| Crystal | Space group | Method | Remark | Result |
|---|---|---|---|---|
| Ti5NbGa3 | P63/mcm | DFT (r2SCAN) | metallic, and in good metals electrons carry most of the heat | ratio of bulk to shear moduli (K/G) 1.69; longitudinal acoustic velocity 6.18 km/s; shear wave velocity 3.55 km/s; mean sound velocity v<sub>m</sub> 3.95 km/s; Debye temperature 465 K; lower limit of lattice thermal conductivity 1.2 W m⁻¹ K⁻¹ |
| monoclinic intermetallic Ce<sub>2</sub>Tc<sub>3</sub>Cu | #12 | DFT (r2SCAN) | - | E<sub>f</sub> -0.13 eV atom⁻¹ |
| NaTlAc2Te4 | P2/m | r2SCAN+rVV10 | - | number of 5s electrons per tellurium atom in filled states 1.7; barycentre of the filled part of the Te 5s band referenced to the valence band edge E<sub>v</sub> -10.21 eV; number of 5p electrons per tellurium atom in filled states 4.6; barycentre of the filled part of the Te 5p band referenced to the valence band edge E<sub>v</sub> -1.80 eV |
| Ti3CrIn2C2 | P3m1 | DFT (r2SCAN) | - | electronic density of states at the Fermi level N(E<sub>F</sub>) 0.29 per eV per atom |
| triclinic BaCaCo<sub>2</sub>F<sub>8</sub> (barium calcium cobalt fluoride) | #2 | r2SCAN+U | - | magnetic moment 0.00 μ_B/atom |
| Ag2PbNpBr8 | P-1 | r2SCAN+U | - | volume per atom 33.8 A^3/atom |
| Cs2BaNpO5 | Immm | DFT (r2SCAN) | - | E<sub>f</sub> -2.72 eV atom⁻¹ |
| Tl6Fe3Cl14 | P1 | r2SCAN+U+rVV10 | - | magnetic moment 0.17 μ_B/atom |
| NaEu(C2O4)(SO3)·3H2O | P-1 | r2SCAN+rVV10 | - | K<sub>0</sub> 37 GPa |
| monoclinic Li<sub>2</sub>Ca<sub>5</sub>F<sub>12</sub> (lithium calcium fluoride) | #12 | DFT (r2SCAN) | - | electric field gradient V<sub>zz</sub> at Li -0.068 ×10²¹ V/m²; asymmetry parameter of the electric field gradient at Li 0.13; size of the Li NMR quadrupolar coupling C<sub>Q</sub> 0.066 MHz; maximum lithium nuclear quadrupole resonance (NQR) frequency 0.033 MHz |
| orthorhombic CeY<sub>2</sub>NpO<sub>8</sub> (cerium yttrium neptunium oxide) | #47 | DFT (r2SCAN) | - | magnetic moment 0.08 μ_B/atom |
| LiAg2VO4 | I-4 | DFT (r2SCAN) | - | NN V–O separation 1.72 Å; NN Li–O separation 1.93 Å; NN Ag–O separation 2.33 Å |